Calculated properties

Task: estimate the WC result for AgAuSn2 in P4/mmm.
Answer: enthalpy of formation 0.02 eV atom⁻¹